{"formula": "CuAgB2S4", "sg": "I-4", "xc": "DFT-PBEsol", "directional harmonic mean hole mass ⟨1/mh*⟩⁻¹ [m₀]": 0.742}